Computed values

Task: estimate the HSE06+D3 result for a two-dimensional structure of monoclinic ZrPt2Se5Te (No. 8) (number of layers: 2) (remark: doubtful).
Answer: E_vac − E_CBM 4.3 eV

Q: What does PBEsol give for rhombohedral Co3Ge2 (No. 166)?
A: The mean atomic volume is 12 Å³/atom.

Q: What does PBEsol give for Ta_W in cubic WZn6 (No. 225) (substituted fraction x = 1/4)?
A: The substitutional energy is 0.3 eV.

Q: What does PBEsol give for orthorhombic V11Co (No. 71)?
A: The electronic density of states near the Fermi level (within about 0.4 eV) is 1.262 states/eV per atom, the isotropic shear modulus μ (Hill approximation) is 49.97 GPa, the modulus of elasticity (Hill average) is 138.7 GPa, the ν (Hill average) is 0.388, the longitudinal sound speed in the polycrystalline material is 6.326 km s⁻¹ and the polycrystalline transverse sound velocity is 2.711 km s⁻¹.

Task: estimate the revPBE0 result for Rh_Cu in chalcopyrite CuGaS2 (substituted fraction x = 1/8) (remark: doubtful: the run may have ended in a false, metastable or unconverged electronic or spin state).
Answer: calculated widest band gap in the vicinity of the Fermi level 0.774 eV and calculated energy gap between occupied and unoccupied states 0.000 eV
Measurements on undoped CuGaS2 (chalcopyrite, I-42d) find a band gap of 2.43 eV (300 K).

Q: What does LDA give for neutral Ca_Pt in rhombohedral Ca2Pt3Cu (No. 166) (24-atom cell, μi = μi(pure element)) (remark: doubtful: it includes the strain energy of another functional's geometry)?
A: The energy of formation is 1.6 eV.

Task: estimate the SevenNet-l3i5 (machine-learned potential) result for ZrRhZnIn (F-43m).
Answer: formation energy from the elements -0.5 eV per atom

Q: What does HSE06 give for Cd substituting for Ga in Y5Ru2Ga (Fmmm) (1 in 4)?
A: The electronic density of states near the Fermi level (within about 0.4 eV) is 0.577 states/eV per atom.

Task: estimate the HSE06 result for the (110) surface of cubic YAuCuIn (No. 216) (film thickness 4.8 Å).
Answer: calculated electronic band gap 0.0 eV

Task: estimate the HSE06 result for a neutral Pt vacancy in RhPtGe (F-43m) (24-atom cell).
Answer: electronic density of states near the Fermi level (within about 0.4 eV) 0.299 states/eV per atom

Task: estimate the r2SCAN+D3(BJ) result for cinnabar (HgS).
Answer: a-axis lattice constant 4.181 Å and c-axis lattice parameter 9.556 Å
Experimentally, it has a = 4.149, c = 9.495 Å (α, cinnabar).

Q: What does SG4 give for monoclinic SrLa2Ag2Al7 (No. 12)?
A: The electronic density of states near the Fermi level (within about 0.4 eV) is 0.445 states/eV per atom.

Task: estimate the PBEsol result for monoclinic Ti3Co2Ni2Zn (No. 8).
Answer: electronic density of states near the Fermi level (within about 0.4 eV) 0.964 states/eV per atom, spin polarization near the Fermi level 1.17 %, maximum site-projected spin moment 0.292 Bohr magnetons and enthalpy of mixing ΔH_mix from the R-3m end members Ti3Co4Zn and Ti3Ni4Zn 12.81 meV per atom

Task: estimate the r²SCAN result for Heusler VNi2Al.
Answer: formation energy from the elements -0.4 eV per atom

Q: What does r²SCAN give for the (100) surface of Ni2CuIn (I-4m2) (5.6 Å film)?
A: The work function φ is 4.6 eV.

Task: estimate the r²SCAN result for the (110) surface of tetragonal Rh4Pt5Zn (No. 123) (film thickness 5.8 Å).
Answer: calculated electronic band gap 0.0 eV

Q: What does PBEsol give for the (11-20) surface of rhombohedral PdGaO2 (No. 166) (film thickness 8.8 Å)?
A: The surface energy γ is 1.3 J/m².

Task: estimate the LDA result for the (11-20) surface of delta-Al3Ni2 (No. 164) (film thickness 4.0 Å).
Answer: work function φ 4.8 eV

Q: What does PBEsol give for the (11-20) surface of rhombohedral MgLa2NbO6 (No. 148) (film thickness 5.7 Å)?
A: The surface energy γ is 1.0 J/m².

Task: estimate the HSE06 result for the (100) surface of monoclinic Ag4ZnIn2 (No. 12) (film thickness 5.8 Å).
Answer: calculated electronic band gap 0.0 eV

Task: estimate the PBEsol result for neutral V_Al (site 1 of 4) in monoclinic Sr3CaAl8 (No. 8) (36-atom supercell).
Answer: electronic density of states near the Fermi level (within about 0.4 eV) 0.511 states/eV per atom

Task: estimate the HSE06 result for neutral Pt_i in tetragonal Mg12PtIn3 (No. 123) (32-atom supercell).
Answer: electronic density of states near the Fermi level (within about 0.4 eV) 0.346 states/eV per atom

Q: What does PBEsol give for trigonal Ba6Pd2Zn (No. 162)?
A: The C33 is 25.87 GPa, the C44 is 8.87 GPa, the ν (Hill average) is 0.294, the longitudinal sound speed in the polycrystalline material is 2.485 km s⁻¹, the polycrystalline transverse sound velocity is 1.341 km s⁻¹ and the θD^el is 125.9 K.

Q: What does PBEsol give for tetragonal Ba2Ca2SbBiS (No. 107) (remark: without LO-TO splitting)?
A: The ω_max(Γ) is 382 cm-1.